Computed values

monoclinic Co1 I3 in C2/m
functional: r²SCAN+rVV10
remark: doubtful
electron band mass: 1.24 m_e

tetragonal Ba1 Cu5 P2 Pd1 in P4/mmm
functional: PBEsol
average DOS within approximately ±0.4 eV of the Fermi level: 0.383 states/eV per atom

tetragonal Bi1 La1 Y1 in P4/nmm
functional: PET-MAD-S 1.6 (machine-learned potential)
remark: without LO-TO splitting
highest optical phonon frequency at Γ: 172 cm⁻¹

tetragonal Mo5 Nb4 W1 in P4/mmm, neutral vacant Mo site (site 1 of 3), 40-atom supercell, referenced to the pure elements
functional: PBEsol
formation enthalpy: 3.10 eV

Hf6InSb in Pm-3, Bi substituting for Sb, 1 in 4
functional: WC
remark: doubtful: it includes the strain energy of another functional's geometry
ΔE$_{sub}$: 0.80 eV

cubic C1 Mn3 Sn1 in Pm$\bar{3}$m, Cl substituting for C, 1/7 substitution
functional: PBEsol
ΔE$_{sub}$: 3.21 eV

tetragonal Hf1 Ir1 Rh2 in P4/mmm, neutral O interstitial, 32-atom supercell, referenced to the pure elements
functional: HSE06
remark: doubtful: it includes the strain energy of another functional's geometry
formation enthalpy: -0.24 eV

ZrNbPd12Sb2 in I4/mmm
functional: PBEsol
ΔH$_{f}$: -0.51 eV atom⁻¹